monoclinic hafnia, complex formed by hafnium-site zirconium and lithium at an interstitial site (Zr_Hf–Li_i) by HSE06 -> pair binding energy (positive means attraction) for Fermi level at the host's own trapped hole's level 0.01 eV, pair binding energy (positive means attraction) for EF = Ev + Eg/2 0.01 eV
α-quartz SiO2 [P3221], vacancy of O next to a vacancy of Si by HSE06 -> pair binding energy (positive means attraction) for EF = Ev + Eg/2 5.05 eV, pair binding energy (positive means attraction) for neutral pair from neutral constituents 4.97 eV
silicon (Si), complex formed by an indium substitutional and a zinc substitutional (In_Si–Zn_Si) by HSE06 -> pair binding energy (positive means attraction) for (In_Si-Zn_Si)^× from In_Si^× + Zn_Si^× 1.41 eV, pair binding energy (positive means attraction) for (In_Si-Zn_Si)′ from In_Si′ + Zn_Si^× 1.29 eV
gallium nitride (GaN), complex formed by nitrogen-site fluorine and gallium-site zinc (F_N–Zn_Ga) by HSE06 -> pair binding energy (positive means attraction) for (F_N-Zn_Ga)^• from F_N^•• + Zn_Ga′ 1.54 eV, pair binding energy (positive means attraction) for (F_N-Zn_Ga)′ from F_N^× + Zn_Ga′ 0.60 eV
baddeleyite (zirconium dioxide), complex formed by fluorine at an interstitial site and hydrogen at an interstitial site (F_i–H_i) by HSE06 (remark: F_i–H_i can rearrange into a lower defect; the host may rearrange around F_i(0); F_i can rearrange into a lower defect) -> pair binding energy (positive means attraction) for neutral pair from neutral constituents 4.36 eV
4H-SiC [P63mc], S on C's site next to interstitial C by r2SCAN (remark: S_C–C_i(+3) is lower with its parts further apart; the host may rearrange around S_C–C_i(+3)) -> pair binding energy (positive means attraction) for (S_C-C_i)^••• from S_C^•• + C_i^• -1.79 eV
alpha-aluminum oxide, complex formed by aluminum-site lanthanum and aluminum-site lanthanum (La_Al–La_Al) by HSE06 -> pair binding energy (positive means attraction) for (La_Al-La_Al)^•• from La_Al^• + La_Al^• 0.26 eV, pair binding energy (positive means attraction) for (La_Al-La_Al)^• from La_Al^× + La_Al^• 0.51 eV, pair binding energy (positive means attraction) for (La_Al-La_Al)^× from La_Al^× + La_Al^× 0.22 eV, pair binding energy (positive means attraction) for (La_Al-La_Al)′ from La_Al^× + La_Al^× + e⁻ 0.29 eV
aluminum nitride (AlN), complex formed by aluminum-site boron and a nitrogen interstitial (B_Al–N_i) by r2SCAN (remark: the host may rearrange around B_Al–N_i(-3); B_Al–N_i(-3) may not be converged) -> pair binding energy (positive means attraction) for (B_Al-N_i)′′′ from B_Al^× + N_i′′′ 1.57 eV
monoclinic IGZO (InGaZnO4) [#10], complex formed by indium-site hafnium and gallium-site silicon (Hf_In–Si_Ga), compositionally ordered alloy by HSE06 -> pair binding energy (positive means attraction) for p-type limit, EF = Ev -0.13 eV, pair binding energy (positive means attraction) for EF = Ev + Eg/2 -0.13 eV, pair binding energy (positive means attraction) for n-type limit, EF = Ec -0.13 eV, pair binding energy (positive means attraction) for neutral pair from neutral constituents -0.13 eV
monoclinic HZO (HfZrO4) [#7], complex formed by hafnium-site aluminum and an oxygen vacancy (Al_Hf–V_O), compositionally ordered alloy by HSE06 -> pair binding energy (positive means attraction) for EF = Ev + Eg/2 1.24 eV, pair binding energy (positive means attraction) for n-type limit, EF = Ec -0.24 eV, pair binding energy (positive means attraction) for neutral pair from neutral constituents 3.62 eV
β-gallium(III) oxide, complex formed by gallium-site titanium and an oxygen vacancy (Ti_Ga–V_O) by PBE0 -> pair binding energy (positive means attraction) for (Ti_Ga-V_O)^••• from Ti_Ga^• + V_O^•• -0.74 eV, pair binding energy (positive means attraction) for (Ti_Ga-V_O)^• from Ti_Ga^• + V_O^× -0.38 eV, pair binding energy (positive means attraction) for (Ti_Ga-V_O)^× from Ti_Ga^× + V_O^× -0.18 eV
2H-molybdenum disulphide [#194], complex formed by sulfur-site selenium and a molybdenum vacancy (Se_S–V_Mo) by HSE06 -> pair binding energy (positive means attraction) for p-type limit, EF = Ev 0.18 eV, pair binding energy (positive means attraction) for EF = Ev + Eg/2 0.13 eV, pair binding energy (positive means attraction) for neutral pair from neutral constituents 0.18 eV